DFT results

| Formula | Space group | System | Method | net spin moment [Bohr magnetons per atom] |
|---|---|---|---|---|
| NbMnCoGa | - | thin film exposing the (110) face, slab thickness of about 10 Å | optB86b-vdW | 0.36 |
| Ca2MgNi2O6 | No. 38 | - | PBEsol | 0.15 |
| Pt4Ni5 | - | thin film exposing the (100) face, approximately 8 Å thick, {110} in cubic notation, with iron replacing the outermost nickel | optPBE-vdW | 1.02 |
| Ti3Cr2N5 | No. 71 | (001) face, film thickness 14.6 Å | r2SCAN | 0.50 |
| SnVPtS6 | No. 8 | - | r2SCAN+D3(BJ) | 0.11 |
| MoCo5 | No. 189 | - | HSE06 | 1.49 |
| YFeF6 | No. 12 | 2D form, number of layers: 2 | LDA | 0.62 |
| Ti3Zn2O | - | thin film exposing the (001) face, about 8 Å thick, orientation given in the ordered crystal's axes, with chromium in place of the outermost titanium | HSE06 | 0.44 |